Computed values

formula	symmetry	theory	result
BaCuCrF6	C2, No. 5	GGA-PBEsol	strong optical absorption onset E_onset at 10 μm⁻¹ 6.037 eV; R at 589 nm 5.730 %; optical constant n at 589 nm 1.623; k at 589 nm 0.078; optical constant n at 193 nm 2.077; k at 193 nm 0.425
Zr2PtS4Se2	Cm, No. 8	rev-vdW-DF2	CBM effective mass 0.65 m_0